Calculated properties

## TiW5Ru3Sn intermetallic (P4/nmm)
DFT (r2SCAN) results
density ρ: 14.89 g/cc
cohesive energy per atom: 6.84 eV atom⁻¹
electronic density of states at the Fermi level N(E_F): 0.575 per eV per atom

## MgAl2 intermetallic (Fd-3m)
DFT (r2SCAN) results
density ρ: 2.36 g/cc
signed distance to the hull of all other phases (positive above): 1 meV/atom
cohesive energy per atom: 2.97 eV atom⁻¹
electronic density of states at the Fermi level N(E_F): 0.33 per eV per atom

## TaO(AsO4) (C2)
DFT (r2SCAN) results
density ρ: 6.42 g/cc
signed distance to the hull of all other phases (positive above): 22 meV/atom
cohesive energy per atom: 5.78 eV atom⁻¹

## LiAlTi2V2O8 (C2221)
r²SCAN+U results
density ρ: 4.14 g/cc

## zirconium tungsten rhenium nitride (ZrWRe2N6) (Ama2)
DFT (r2SCAN) results
density ρ: 10.55 g/cc
signed distance to the hull of all other phases (positive above): -124 meV/atom
cohesive energy per atom: 6.47 eV atom⁻¹

## Na2In2Bi2Sb5As (P21/m)
DFT (r2SCAN) results
density ρ: 5.82 g/cc
signed distance to the hull of all other phases (positive above): 18 meV/atom
cohesive energy per atom: 2.50 eV atom⁻¹

## NaVWO6 (F-43m)
r²SCAN+U results
density ρ: 5.55 g/cc
signed distance to the hull of all other phases (positive above): 124 meV/atom

## Ca3Si2C2 (Cmcm)
hybrid DFT (HSE06) results
density ρ: 2.32 g/cc
signed distance to the hull of all other phases (positive above): 54 meV/atom

## KAcTe2 (Fd-3m)
r²SCAN+rVV10 results
density ρ: 5.34 g/cc
signed distance to the hull of all other phases (positive above): -105 meV/atom
cohesive energy per atom: 4.20 eV atom⁻¹

## Li2Cu3Al (P63/mmc)
DFT (r2SCAN) results
density ρ: 4.61 g/cc
signed distance to the hull of all other phases (positive above): 32 meV/atom
cohesive energy per atom: 3.19 eV atom⁻¹
electronic density of states at the Fermi level N(E_F): 0.33 per eV per atom

## Cd4SbP3 (Pc)
DFT (r2SCAN) results
density ρ: 5.89 g/cc
signed distance to the hull of all other phases (positive above): 47 meV/atom
cohesive energy per atom: 2.23 eV atom⁻¹

## TlBa2Cd2V3O12 (I41/acd)
DFT (r2SCAN) results
density ρ: 5.70 g/cc
signed distance to the hull of all other phases (positive above): 9 meV/atom
cohesive energy per atom: 5.29 eV atom⁻¹

## LiPbZrVO6 (R3)
DFT (r2SCAN) results
density ρ: 6.22 g/cc
signed distance to the hull of all other phases (positive above): 188 meV/atom
cohesive energy per atom: 5.70 eV atom⁻¹

## Zn5Be4Fe3Si6O24 (P1)
r²SCAN+U results
density ρ: 4.21 g/cc
signed distance to the hull of all other phases (positive above): 77 meV/atom

## Nb2ReRu intermetallic (Fm-3m)
DFT (r2SCAN) results
density ρ: 12.27 g/cc
signed distance to the hull of all other phases (positive above): 39 meV/atom
cohesive energy per atom: 6.97 eV atom⁻¹
electronic density of states at the Fermi level N(E_F): 0.74 per eV per atom

## GeO (P212121)
DFT (r2SCAN) results
density ρ: 4.77 g/cc
signed distance to the hull of all other phases (positive above): 190 meV/atom
cohesive energy per atom: 4.53 eV atom⁻¹

## Cd4Te3Se (P-43m)
r²SCAN+rVV10 results
density ρ: 5.74 g/cc
signed distance to the hull of all other phases (positive above): 11 meV/atom
cohesive energy per atom: 2.50 eV atom⁻¹

## ScTi2N3 (P63/mmc)
DFT (r2SCAN) results
density ρ: 4.99 g/cc
cohesive energy per atom: 6.57 eV atom⁻¹
electronic density of states at the Fermi level N(E_F): 0.252 per eV per atom

## CsRbCdSiSe4 (I222)
r²SCAN+rVV10 results
density ρ: 4.66 g/cc
signed distance to the hull of all other phases (positive above): 21 meV/atom
cohesive energy per atom: 3.36 eV atom⁻¹

## CuAu3H (P4/nmm)
DFT (r2SCAN) results
density ρ: 15.99 g/cc
electronic density of states at the Fermi level N(E_F): 0.217 per eV per atom

## strontium bismuth titanium oxide (SrBiTi2O6) (Fm-3m)
DFT (r2SCAN) results
density ρ: 6.73 g/cc
signed distance to the hull of all other phases (positive above): 167 meV/atom
cohesive energy per atom: 5.83 eV atom⁻¹
electronic density of states at the Fermi level N(E_F): 0.42 per eV per atom

## scandium zirconium nitride (Sc3Zr2N5) (C2/m)
DFT (r2SCAN) results
density ρ: 5.54 g/cc
signed distance to the hull of all other phases (positive above): 0 meV/atom
electronic density of states at the Fermi level N(E_F): 0.20 per eV per atom

## ScZrSb (I4/mmm)
r²SCAN+rVV10 results
density ρ: 6.26 g/cc
signed distance to the hull of all other phases (positive above): 5 meV/atom
cohesive energy per atom: 5.18 eV atom⁻¹
electronic density of states at the Fermi level N(E_F): 1.05 per eV per atom

## Na6CaBi2Mg2HgO12 (P2)
DFT (r2SCAN) results
density ρ: 5.73 g/cc
cohesive energy per atom: 3.93 eV atom⁻¹

## RbTiO(NO3)3 (P21)
r²SCAN+rVV10 results
density ρ: 2.60 g/cc
signed distance to the hull of all other phases (positive above): 12 meV/atom
cohesive energy per atom: 4.40 eV atom⁻¹

## sodium indium telluride (NaInTe2) (I-42d)
DFT (r2SCAN) results
density ρ: 4.25 g/cc
signed distance to the hull of all other phases (positive above): -15 meV/atom
cohesive energy per atom: 2.76 eV atom⁻¹

## sodium copper sulfide (NaCu3S2) (P-3m1)
r²SCAN+rVV10 results
density ρ: 3.83 g/cc
cohesive energy per atom: 3.73 eV atom⁻¹

## lanthanum zinc silicide (LaZn3Si) (I4mm)
DFT (r2SCAN) results
density ρ: 6.44 g/cc
cohesive energy per atom: 3.11 eV atom⁻¹
electronic density of states at the Fermi level N(E_F): 0.267 per eV per atom

## W3O6(P2O7) (Pnma)
r²SCAN+rVV10 results
density ρ: 5.58 g/cc
signed distance to the hull of all other phases (positive above): -6 meV/atom
cohesive energy per atom: 6.20 eV atom⁻¹
electronic density of states at the Fermi level N(E_F): 0.19 per eV per atom

## Rb2WO2F4 (Ama2)
DFT (r2SCAN) results
density ρ: 5.08 g/cc
signed distance to the hull of all other phases (positive above): -67 meV/atom
cohesive energy per atom: 4.96 eV atom⁻¹

## lithium tantalum oxide (Li3TaO4) (P2/c)
DFT (r2SCAN) results
density ρ: 5.93 g/cc
signed distance to the hull of all other phases (positive above): -25 meV/atom
cohesive energy per atom: 5.72 eV atom⁻¹

## Zr4BeSiB6 (P-6m2)
DFT (r2SCAN) results
density ρ: 5.71 g/cc
cohesive energy per atom: 6.51 eV atom⁻¹
electronic density of states at the Fermi level N(E_F): 0.117 per eV per atom